Calculated properties

## the reaction HI* → H* + I* on Rh(111) precovered with 3.0 PF3 per nm², 1.01 nm² cell
harmonic transition-state theory on r2SCAN+rVV10//rev-vdW-DF2 results
remark: the same calculation in rev-vdW-DF2 missed its lab check on clean surfaces' barriers; the saddle is mainly another motion than the bond's breaking; the slab's lower magnetic state isn't used
decadic logarithm of the forward rate coefficient in s⁻¹ at 200 °C: 12.3
decadic logarithm of the forward rate coefficient in s⁻¹ at 300 °C: 12.5
decadic logarithm of the forward rate coefficient in s⁻¹ at 400 °C: 12.6
log10(k_rev/s⁻¹) at 300 °C, per site at unit coverages: -5.1

## fluorinated monoclinic HfO2(-111), with 18.3 F per nm², reaction Hf* + 4 F* + 3 iPrOH(g) → Hf vacancy + HfF(OiPr)3(g) + 3 HF(g) at a top Hf atom (originally bonded to 6 F; already out on the surface, 6.3 Å from its lattice site), in a rebuilt form of the surface, 1.31 nm² cell
r2SCAN+rVV10 results
remark: this method missed its lab check on which materials etch; the surface has many rebuilt forms, and lower ones may exist; the surface is metastable, as it has a lower form
ΔE_overall per atom removed: 3.81 eV

## C (Fd-3m, cubic), Sn-vacancy complex (Sn_C–V_C), charge 0, spin 1, about D3d symmetry, nucleus: Sn with 6 C at 2.09 Å, part of the defect, 2.09 Å from the atom with the most spin
PBEsol on HSE06 geometries results
atomic spin population (Voronoi partitioning): 0.040 electrons

## amorphous In-Ga-O with In:Ga = 2:1, O atom (bonded to 3 In and 1 Ga; 3.02 Å from the defect) at interstitial H (charge -1; as a hydroxyl; nearest metals Ga at 2.4 Å, In at 2.5 Å, In at 2.7 Å, In at 2.9 Å and In at 3.0 Å)
r2SCAN meta-GGA results
remark: such values missed their lab check; a learned potential made the glass; the structure isn't a minimum in HSE06; it may ionize in a larger cell; metals trap two of the electrons, and in HSE06 such forms are almost never as stable as charge +1
NQCC C_Q for ¹⁷O: 2.99 MHz
EFG asymmetry parameter η: 0.62

## Zn solute at the (11-24)[1-100] STGB in hcp Ru, substitutional solute on the Ru site, 1.55 atoms nm⁻²
LAK + Landauer transport results
remark: the same calculation in r2SCAN missed its lab check on pure metals' clean boundaries; may not be converged
impurity-induced excess boundary resistance (resistance × area): -0.061 fΩ m²
specific resistance: 0.688 fΩ m²
mean reflection coefficient for electrons: 54.9 %
Landauer–Büttiker conductance per unit area: 0.7974 ×10¹⁵ S/m²

## α-cristobalite SiO2(101) with 4.9 single silanols per nm², reaction O-SiHCl2* + O3 → O-SiCl2(OOOH)* (oxidant's insertion; following O-H* + SiHCl3 → O-SiHCl2* + HCl; the grafted Si is bonded to one O of the surface), 1.63 nm² cell
ωB97M-V//r2SCAN+rVV10 results
remark: not checked against measurements; one determinant describes ozone poorly
ΔE‡ (from the adsorbed state): 0.81 eV
TS energy vs. separated reactants: 0.54 eV
reverse activation energy: 4.33 eV
effective energy barrier (largest climb from any state to any later state on the path): 0.81 eV

## θ-Al2O3 (C2/m, monoclinic), pair made of Al-site Ga and a missing O atom (Ga_Al–V_O), charge +1, spin 1/2, on the Al site with 4 O at a mean 1.77 Å and the O site with 3 Al at a mean 1.83 Å, about Cs symmetry, nucleus: O with 3 Al at 1.76 to 1.83 Å, 3.34 Å from the atom with the most spin, mean of 2 alike
PBEsol on HSE06 geometries results
remark: this charge is never the stable one
¹⁷O isotropic hyperfine coupling constant: -9.95 MHz
axial component of the ¹⁷O hyperfine tensor, (A∥ − A_iso)/2: -2.38 MHz
¹⁷O nuclear quadrupole coupling e²Qq/h: 4.05 MHz
atomic spin population (Voronoi partitioning): 0.021 electrons

## reaction Ru(C6H6)(chd)* → Ru(cyclo[CCHCHCHCHCH])(chd)* + H* on Al-terminated RuAl(100) precovered with 4.3 C2H5 per nm², 1.61 nm² cell, chd: 1,3-cyclohexadiene
harmonic transition-state theory on optB88-vdW//rev-vdW-DF2 results
remark: the same calculation in rev-vdW-DF2 missed its lab check on clean surfaces' barriers; the barrier may be too high, as the path starts above the reactants' lowest state; the barrier may be too low, as DFT didn't follow the whole path; may be too fast, as any rise to the separated fragments isn't counted
decadic logarithm of the forward rate coefficient in s⁻¹ at 200 °C: -4.4
decadic logarithm of the forward rate coefficient in s⁻¹ at 300 °C: -1.6
decadic logarithm of the forward rate coefficient in s⁻¹ at 400 °C: 0.4
log10 of the probability of reaction per impinging gas molecule at 300 °C, provided the layer does not block it: -13.1

## (110) face of bare tungsten, ordered monolayer of the carboxylic acid C7H5F9O2 (R-COOH → RCOO* + ½ H2, R = 1H,1H,2H,2H-perfluorohexyl), coverage 3.54 molecules nm⁻², 1 per surface cell
rev-vdW-DF2 results
remark: this kind of calculation missed its lab check; such tilts were far too large; a carboxylate has bent over, and binds through its carbon too
inclination of the molecular tails to the surface normal: 40 deg

## fluorinated anatase TiO2 (001) surface bearing 4.7 terminal F/nm², periodic surface cell, 1.28 nm² in area
HSE06//r2SCAN+rVV10 results
E_HOMO of the slab's top half (vs. vacuum level): -9.75 eV
CBM of the slab's upper half vs. vacuum: -5.72 eV

## zinc-blende GaAs (F-43m), N on As's site next to Si on Ga's site, charge 0, spin 1/2, about Cs symmetry, nucleus: Ga with 4 As at 2.44 to 2.51 Å, 4.3 Å from the atom with the most spin, mean of 2 alike
HSE06 hybrid DFT results
remark: this charge is never the stable one; probably depends on the cell's size; rough, as it's sensitive to the k-mesh; the isotropic part lacks core polarization
⁶⁹Ga A-tensor eigenvalue of least magnitude: 210 MHz
gallium-69 hyperfine parameter along the principal axis of second-strongest coupling: 212 MHz
principal value of A(⁶⁹Ga) with the greatest magnitude: 225 MHz

## aqueous-phase Si–Si bond scission by water (aided by NH3) in the SiHF2-SiH3 cluster model of Si, microsolvated by 3 extra waters, 1 mol/L etchant, associative route
ωB97M-V/SMD//B3LYP-D4 results
remark: this method missed its lab check
Gibbs free energy barrier at 25 °C (largest rise from the reactants or any preceding minimum): 53.8 kJ/mol
common logarithm of the transition-state theory (TST) rate per bond per second in 1 molar etchant at 25 °C: 3.4
log10 of the dilute-limit bimolecular TST rate constant per bond in M⁻¹ s⁻¹ at 25 °C: 7.5

## amorphous Si-O-C network in which 9% of the atoms are C and none are H (model stoichiometry Si42C10O64), reaction Si-C + HCl → Si-Cl + H-C of one molecule with one Si-C bond, at a representative 1.89 Å Si–C bond, with the attacked Si coordinated by 2 O and 2 C, and the leaving C by 4 Si at 82°, 112° and 120° to that bond
r2SCAN on r2SCAN+rVV10 geometries results
remark: not checked against measurements; the glass is a bond-switching model
ΔE(free molecule + empty glass → pre-reaction complex): -0.19 eV

## 4H-SiC(11-20) with an adlayer of H, reaction Al(CH3)3(g) + H* → Al(CH3)2* + CH4(g) (exchange with a surface group; the two bonds swap partners) at a surface Si atom, simulation box cross-sectional area: 1.07 nm2
r2SCAN+rVV10 results
outward dipole moment of the cell at the transition state relative to the unreacted surface: 0.06 e Å
change in outward dipole moment per cell from the pre-reaction to the post-reaction surface (any gaseous product removed): 0.01 e Å

## zinc-blende GaP (F-43m), Li on Ga's site, charge -1, spin 1/2, about C3v symmetry, nucleus: P with 4 Ga at 2.36 to 2.38 Å, 3.75 Å from the atom with the most spin, mean of 3 alike
PBEsol on HSE06 geometries results
remark: the isotropic part lacks core polarization; in a test radical the isotropic part was over 25% off the all-electron value
A_iso(³¹P): 20.5 MHz
dipolar ³¹P hyperfine coupling T (A∥ = A_iso + 2T): 16.6 MHz

## hexagonal La2O3, pair made of La-site Al and O-site N (Al_La–N_O), charge +2, spin 1/2, on the O site with 4 La at a mean 2.39 Å, about C1 symmetry, nucleus: O with 5 La at 2.42 to 2.98 Å, 3.14 Å from the atom with the most spin
HSE06 hybrid DFT results
¹⁷O principal hyperfine coupling constant (smallest in magnitude): -2.26 MHz
¹⁷O HFC principal value Aii (second largest in magnitude): -2.30 MHz
principal component of A(¹⁷O) with the largest absolute value: -13.3 MHz
core-polarization contribution to the ¹⁷O isotropic hyperfine coupling constant: 3.06 MHz

## antipolar orthorhombic (Pbca) ZrO2 doped with 6.25 cat.% La, charge-compensated by oxygen vacancies on 1.56% of the O sites, on a (001) polar-phase template at -2% epitaxial strain, in its own energetically favored orientation, one Zr30La2O63 quasirandom configuration
r2SCAN+rVV10 results
average Bader charge of La: 2.14 e
average Bader charge of Zr: 2.68 e
average Bader charge of O: -1.34 e

## amorphous In-Zn-O with In:Zn = 1:2, In atom (with a share of the trapped electrons; neighbours O at 2.11, 2.15, 2.26 and 2.31 Å; nearest metal In at 2.86 Å; 4.88 Å from the defect) at interstitial H (charge -1; as a hydroxyl; nearest metals Zn at 2.2 Å, Zn at 2.2 Å, Zn at 2.6 Å, In at 2.7 Å and In at 2.9 Å)
r2SCAN meta-GGA results
remark: such values missed their lab check, which had only other elements; a learned potential made the glass; it may ionize in a larger cell; metals trap two of the electrons, and in HSE06 such forms are almost never as stable as charge +1; the sign means little, as η is near 1
nuclear quadrupole interaction constant C_Q(¹¹⁵In): 189 MHz
EFG asymmetry parameter η: 0.94

## amorphous 3:2:1 indium-gallium-zinc oxide, In atom (neighbours O at 2.08, 2.10, 2.15, 2.15 and 2.18 Å; nearest metal Ga at 3.05 Å; 4.96 Å from the defect) at an O vacancy holding one H (charge 0; as H on metal; the missing O was bonded to 1 In, 1 Ga and 2 Zn; nearest metals Zn at 1.9 Å, Ga at 1.9 Å, Zn at 2.4 Å, In at 2.4 Å and Ga at 2.6 Å)
r2SCAN meta-GGA results
remark: a learned potential made the glass; this form is never the stable one in HSE06
local s spin magnetization inside the PAW sphere: 0.001 electrons
l = 1 projected spin population in the atom's PAW augmentation sphere: 0.001 electrons
d contribution to the atomic spin moment inside the PAW sphere: 0.001 electrons

## Al monomer at an A step (square microfacet) on Zn(0001)
RPBE results
remark: the same calculation in r2SCAN+rVV10 missed its lab check on barriers; the adatom is metastable, as it's lower once it enters or rearranges the surface
hop barrier on the terrace at the top of the step: 0.003 eV
barrier to adatom hopping along the ascending step edge, on the lower terrace side: 0.163 eV
downhill hopping barrier across the step, from the upper edge: 0.141 eV
excess energy of the hop-down transition state over the terrace-hop transition state: 0.138 eV
interlayer diffusion barrier by the exchange (push-out) mechanism, from the upper step edge: 0.003 eV
ES barrier for descent by exchange, E_saddle(step) − E_saddle(terrace): 0.000 eV

## m-HfO2, hafnium-site technetium, charge -1, spin 1, about C1 symmetry, nucleus: Hf with 7 O at 2.04 to 2.24 Å, 3.15 Å from the atom with the most spin
PBEsol on HSE06 geometries results
remark: hardly checked against measurements for such a metal; the isotropic part lacks core polarization
A_iso(¹⁷⁷Hf): 13.0 MHz
¹⁷⁷Hf anisotropic hyperfine parameter b (A∥ = a + 2b): -0.32 MHz

## amorphous InGaZnO4 with a low mass density of 5.53 g cm⁻³, O atom (neighbours Zn at 1.96 Å (which has 4 O), Zn at 2.09 Å (4 O), In at 2.11 Å (5 O), In at 2.30 Å (5 O)), sample 7, generated by quenching, no defect introduced, smeared by 1 eV, energy axis anchored to the peak position measured for ZnO
LAK with a full core hole on r2SCAN geometries results
remark: not checked against measurements; a learned potential made the glass
O K-edge absorption intensity at the top of peak 1 of 3 (as a cross section): 1.07 Mb
oxygen K-edge photoabsorption cross section at peak 2 of 3: 0.91 Mb
photoabsorption cross-section σ at the 3rd of 3 O K-edge peaks: 0.32 Mb

## the reaction HCOOH* → HCO* + OH* on Mo(110) precovered with 1.8 CH2CHCHCH2 per nm², 1.12 nm² cell
harmonic transition-state theory on r2SCAN+rVV10//rev-vdW-DF2 results
remark: the same calculation in rev-vdW-DF2 missed its lab check on clean surfaces' barriers; the layer has a lower arrangement that the search missed; any barrier to entering the layer is left out
log10 of the probability of reaction per impinging gas molecule at 300 °C, provided the layer does not block it: 0.0

## Cu (Fm-3m, cubic), Co-N pair (Co on Cu's site and interstitial N), supercell size: 108 sites
r2SCAN meta-GGA results
distance between the cobalt and nitrogen atoms in the most energetically favorable arrangement found: 1.79 Å